{"compound": "Si-O bond breaking by liquid water in a cluster model of HSQ (SiH₂(OH)-OSiH₃)", "system": "+3 explicit H2O, pure H2O, associative, not the lowest path found", "method": "ωB97M-V/SMD//B3LYP-D4", "remark": "this method missed its lab check; the vibrations don't confirm a saddle", "ΔG‡(25 °C, largest rise from reactants or any earlier minimum) [kJ/mol]": 86.4}
{"compound": "β-Si3N4", "space_group": "P63/m", "system": "interstitial C, charge +1, spin 1/2, about C1 symmetry, nucleus: Si with 4 N at 1.70 to 1.73 Å, 2.54 Å from the atom with the most spin", "method": "r2SCAN on HSE06 geometries", "spin density integrated over the atom's Voronoi cell [electrons]": 0.023}